| Compound | Space group | Case | Theory | Remark | Binding energy Eb of the defect pair (negative for attraction) [eV] |
|---|---|---|---|---|---|
| In3Ga2AlGeSb5 | Fmm2 | far pair | SCAN+rVV10 | doubtful: it includes the strain energy of another functional's geometry | -0.050 |
| Ta-Mo-Ir compound Ta5MoIr6 | No. 8 | middle pair | r2SCAN+SOC | doubtful: it includes the strain energy of another functional's geometry | 0.060 |
| In4Ga4SiP5Sb2 | P3m1 | far pair | r²SCAN | doubtful | -0.446 |
| In7Al28As12S2Sb21 | No. 1 | close pair | GGA-PBEsol | doubtful | -0.194 |
| Mg2Cd2Zn4AsTe7 | No. 8 | middle pair | r²SCAN | - | -0.011 |
| Ti7RhAl4C4 (titanium rhodium aluminum carbide) | No. 39 | far pair | MS-PBEl | doubtful: it includes the strain energy of another functional's geometry | 0.206 |
| Pd11SiIn4 | No. 71 | middle pair | HSE | doubtful: it includes the strain energy of another functional's geometry | -0.607 |
| Ta5MoMn2Ga4C4 | No. 156 | middle pair | HSE | doubtful: it includes the strain energy of another functional's geometry | 0.169 |
| CdIn7Se8 (cadmium indium selenide) | No. 8 | far pair | r2SCAN+D4 | - | -0.013 |
| Zn11CdS2Se10 | P1 | close pair | vdW-DF-cx | doubtful: it includes the strain energy of another functional's geometry | -0.009 |
| Sc6Al2PO11 | No. 1 | middle pair | GGA-PBEsol | - | -3.184 |
| Ag4Te11SI4 | No. 1 | far pair | SOGGA | doubtful: it includes the strain energy of another functional's geometry | -0.061 |